Simulation summary

rSCAN predicts that rock-salt ZnO (space group Fm-3m) has a theoretical band gap of 1.6 eV. Measurements on ZnO (adamantine, P63mc) find a band gap of 3.3 eV (300 K).
HSE06@PBE gives Na2ClF (space group P4/mmm) a theoretical band gap of 7.1 eV.
r2SCANh gives cuprite-type Ag2O a theoretical band gap of 1.0 eV. Measurements on Ag2O (Pn-3m) find a band gap of 1.46 eV (p-type).
GW (G0W0@PBE) predicts that hexagonal Li3P (space group P63/mmc) has a theoretical band gap of 1.5 eV.